Calculated properties

crystal, space group, case, method, remark, density of states N(E) averaged over approximately E_F ± 0.2 eV [states/eV per atom]
titanium(IV) sulfide, "P-3m1, no. 164", +2.25% uniaxial deformation along [11-20], DFT (LDA), doubtful, 0.194